r2SCAN gives zinc cyanamide (I4̄m2) a static dielectric constant of 6.7.
r2SCAN gives potassium iodate (Pc) a static dielectric constant of 8.4. As measured, KIO3 (P1) has a static permittivity of 16.9 (at 2 MHz).
r2SCAN+rVV10 predicts that monoclinic potassium hexabromostannate has a static dielectric constant of 5.9.
r2SCAN gives neodymium scandate (Pnma) a static dielectric constant of 23.9. In experiments on it, the static permittivity is 27 (polycrystal, 298 K).
r2SCAN+rVV10 gives AgBTe₂ (I4̄2d) a static dielectric constant of 11.3.
r2SCAN+rVV10 predicts that Al(N₃)Cl₂ (C2/m) has a static dielectric constant of 5.8.
HSE06 gives bismuth triborate (R3) a static dielectric constant of 6.0. Experiment gives BiB3O6 (α, C2) a static permittivity of 13.8 (single crystal, 298 K, eps33 component, constant stress, impedance method).
r2SCAN predicts that strontium thiocyanate (C2/c) has a static dielectric constant of 6.4.
r2SCAN predicts that NaBeBN₂ (Ima2) has a static dielectric constant of 7.6.
r2SCAN+rVV10 gives Rb₇NbAs₄ (Pmn2₁) a static dielectric constant of 11.0.
r2SCAN gives SrAcAlO4 (C2/m) a static dielectric constant of 18.0.
r2SCAN gives potassium formate (Cmcm) a static dielectric constant of 5.2.
r2SCAN gives BaSbAsO6 (P312) a static dielectric constant of 10.0.
r2SCAN predicts that lutetium oxycarbonate (Cmcm) has a static dielectric constant of 12.5.
r2SCAN predicts that Na2Be2O3 (C2/m) has a static dielectric constant of 8.3.
r2SCAN predicts that RbTi2N3 (P-3m1) has a static dielectric constant of 157.2.
r2SCAN predicts that SrBe₃O₄ (P6̄2c) has a static dielectric constant of 8.3.
r2SCAN gives GeRuTe (P2₁/c) a static dielectric constant of 33.7.
r2SCAN+rVV10 gives Tl2BiBr5 (Pnma) a static dielectric constant of 27.2.
r2SCAN gives thorium pyrophosphate (P2₁2₁2₁) a static dielectric constant of 6.8.
r2SCAN gives In(SH)S (Pmn21) a static dielectric constant of 19.0.
r2SCAN gives Lu₂ZrO₅ (I4̄m2) a static dielectric constant of 53.6.
r2SCAN+rVV10 gives Rb₂PbSb₄Te₈ (P2/m) a static dielectric constant of 75.8.
r2SCAN gives K₂YScO₄ (P2/m) a static dielectric constant of 17.8.
r2SCAN predicts that Cs2LiGaF6 (P-3m1) has a static dielectric constant of 7.6.
r2SCAN predicts that LuAlF₆ (I4/m) has a static dielectric constant of 5.2.
r2SCAN+rVV10 predicts that LuNiAs (F4̄3m) has a static dielectric constant of 18.7.
r2SCAN gives KLi₂BN₂ (I4/mmm) a static dielectric constant of 11.0.
r2SCAN+rVV10 gives LuAgS₂ (I4₁md) a static dielectric constant of 20.3.
r2SCAN+rVV10 predicts that MgGa₂Te₄ (I4̄) has a static dielectric constant of 10.2.
r2SCAN predicts that CaCd(SeCN)4 (C2) has a static dielectric constant of 8.7.
r2SCAN+rVV10 gives phenakite-type Be₂GeO₄ a static dielectric constant of 6.5.